Computed values

crystal	system	method	remark	result
gas-phase dissociation Fe(C2Me2)(CO)4 → Fe(CO)4 + MeC≡CMe	C2Me2: 2-butyne	PBE0-D3(BJ)//ωB97X-D3(BJ)	not checked against measurements; the double hybrid and the other functionals disagree; a ground state's spin is unsure	dissociation energy at 0 K 1.04 eV
rutile SnO<sub>2</sub>	substitutional gold on the tin site (Au<sub>Sn</sub>), charge -1, spin 1, about D2h symmetry, nucleus: Sn with 6 O at 2.02 to 2.08 Å, 3.73 Å from the atom with the most spin, mean of 4 alike	PBEsol on HSE06 geometries	the ground state is unsure	net spin within the atom's Voronoi cell 0.007 electrons